Calculated properties

AgCu4Y [F-43m]; WC; density of states within about 0.2 eV of the Fermi level: 0.579 states/eV per atom
AlB2-type ZrB2, under uniaxial strain of -2.4% in the [1-100] direction; SevenNet-l3i5 (machine-learned potential) (remark: without LO-TO splitting); highest zone-center phonon: 797 cm-1
Au2TaZr5 [P-4m2]; GGA-PBEsol; bulk modulus: 144 GPa
Sr2CN2F2 [P-3m1]; PET-MAD-S 1.6 (machine-learned potential); volume: 16.9 Å³/atom
SnHf2GeO8 [Cmmm]; GGA-PBEsol; calculated smallest direct gap: 1.935 eV
BaLaTi2O5 [P4/mmm]; WC; density of states within about 0.2 eV of the Fermi level: 0.379 states/eV per atom
InScS2 [P6_3/mmc], biaxially strained by -1.5% in the (0001) plane; N12; energy relative to the unstrained cell: 3.782 meV/atom; mean in-plane stress, positive in tension: -1.714 GPa
GaTi3C [Pm-3m]; r2SCAN+rVV10; density of states within about 0.4 eV of the Fermi level: 0.633 states/eV per atom
In4P3Bi [P-43m]; GFN1-xTB (tight binding); volume: 30.0 Å³/atom
Mn3Ta2Si [R-3m]; HSE06 (remark: doubtful; without LO-TO splitting); highest zone-center phonon: 467 cm-1
MoKLiO4 [I-4]; GGA-PBEsol; formation energy: -2.12 eV/atom
AlZn2Rh4Ti [P4/mmm]; MS-PBEl; calculated band gap: 0.00 eV
Zn2CdMgSe4 [Amm2]; GW (G0W0 from r2SCAN); calculated smallest direct gap: 2.456 eV
D019 Mn3Ge, biaxially strained by +2.4% in the (0001) plane; LDA (VWN); magnetic moment: 2.25 μB/atom [measured: unstrained Mn3Ge (D0_22, I4/mmm): saturation moment per atom 0.23 μB (298 K, composition Mn3.4Ge)]
AlBN2 [Pmn21], at 16 GPa; GGA-PBEsol; calculated band gap: 3.90 eV
Zn8SeTe7 [P3m1]; PET-OMAD-S (machine-learned potential) (remark: without LO-TO splitting); highest zone-center phonon: 217 cm-1